| crystal | space group | system | functional | remark | result |
|---|---|---|---|---|---|
| ordered Hf0.5Zr0.5O2 | P-4m2, tetragonal | biaxially strained by +1.2% in the (001) plane | DFT-PBEsol | - | calculated maximum bandgap in the neighbourhood of the Fermi energy 3.970 eV; calculated E_gap (HOMO-LUMO) 3.970 eV |
| Cd3Zn3SeTe5 | P1, triclinic | silver substituting for cadmium (Ag_{Cd}) (site 2 of 3), substitution level 1/6 | hybrid DFT (HSE06) | doubtful: it includes the strain energy of another functional's geometry | substitutional energy 1.55 eV |
| Ca2CdO3 | P-3m1, trigonal | - | DFT-PBEsol | - | median ħω of optical transitions 7.816 eV |
| Ti2Nb5Mo | I4/mmm, tetragonal | (100) surface, thickness t = 4.6 Å | rev-vdW-DF2 | - | work function Φ 4.67 eV |